Computed values

Compound & Space group & System & expt. & Method & Theoretical lowest direct bandgap [eV] \\
\hline
alpha-CsReO4 & I41/amd & (001) surface, 7.3 Å film & - & HSE06@PBE & 6.033 \\
monoclinic O$_{4}$ScY(010) surface & Cm & 5.3 Å film & - & PBEsol & 2.441 \\
SrTcO3 & C2/m & (100) surface, 12.2 Å film & - & HSE06 & 1.669 \\
monoclinic GaIn$_{5}$S$_{3}$Se$_{3}$ & Cm & - & - & HSE06+D3 & 1.551 \\
tetragonal AgBr$_{4}$Cs$_{5}$(110) surface & I4/mmm & 7.2 Å film & - & HSE06 & 2.551 \\
rhombohedral AlInSe$_{2}$(11$\bar{2}$0) surface & R3m & 5.6 Å film & - & HISS & 1.680 \\
trigonal CHf$_{2}$N$_{4}$(10$\bar{1}$1) surface & P$\bar{3}$m1 & 11.3 Å film & - & HISS+SOC & 4.497 \\
beta2-F$_{6}$Na$_{2}$Th(10$\bar{1}$0) surface & - & 15.6 Å film & - & HSE06 & 8.623 \\
monoclinic BiSb$_{3}$Se$_{4}$Te$_{2}$ & Cm & two-dimensional crystal, 1 layer & - & HSE03 & 1.359 \\
monoclinic Bi$_{2}$CsRbS$_{4}$(100) surface & C2 & 7.8 Å film & - & HSE06 & 2.564 \\
CuInS2 & Pnma & (100) surface, 12.8 Å film & bulk CuInS2 (chalcopyrite, I-42d): band gap 1.5 eV & SOGGA & 0.808 \\
hexagonal H$_{3}$O$_{3}$Y(10$\bar{1}$0) surface & - & 10.8 Å film & - & N12-SX & 5.388 \\